Calculated properties

MACE-MPA-0 (machine-learned potential) predicts that In₇NAs₆ (R3m) (+0.8% (0001) biaxial strain) has a strain energy per atom of 1.174 meV/atom and a mean biaxial stress (tension positive) of 0.843 GPa.

PBEsol predicts that CaCo₂P₂ (I4/mmm) has a magnetic moment of 0.2 μ_B/atom.

HSE06+D3(BJ) predicts that 3R-MoSe2 (R3m) has a calculated minimum direct energy gap of 2.113 eV. In the lab, MoSe2 (P63/mmc) shows a smallest direct gap of 1.42 eV (bulk).

BEEF-vdW predicts that TiZrNiSi₃ (Amm2) has a cell volume per atom of 15 Å³/atom.

PBEsol gives Cu2ZnSiS2Te2 (C2) a photon energy at which the absorption coefficient reaches 10 μm⁻¹ of 1.777 eV, a reflectance at 589 nm of 33.98 %, an index of refraction n for 589 nm light of 3.634, an Im(ñ) at 589 nm of 0.737, an index of refraction n for 193 nm light of 1.755 and an Im(ñ) at 193 nm of 2.168.

LDA gives ZrTiPd₂Cu₂Al₂ (P4̄m2) (uniaxial strain ∥ [001]: +2.25%) a D(E) averaged from about 0.2 eV below to about 0.2 eV above EF of 0.468 states/eV per atom.

r2SCAN gives Co₃Pt₂Ni (P3m1) a cell volume per atom of 13 Å³/atom.

PBEsol+D3 predicts that C6H8N8O8 (C2/m) (at 6 GPa) has a calculated minimum direct energy gap of 1.175 eV.

PBEsol+SOC gives Mn₂GeBr₆ (P3̄1m) (ordering with P3̄1m symmetry, 33% of pairs unlike) a magnetic moment of 1.1 μ_B/atom.

MS-PBEl gives InAl₃N₃Sb (Cm) an enthalpy of formation of -0.6 eV per atom.

PET-OMat-S (machine-learned potential) gives NiIr₂Cu₅ (Pmmm) (remark: without LO-TO splitting) a highest Γ-point phonon frequency of 253 1/cm.

mTASK gives AgC₂N₃ (Pnma) (+2.4% (100) biaxial strain) (remark: doubtful) an electron effective mass of 0.81 mₑ.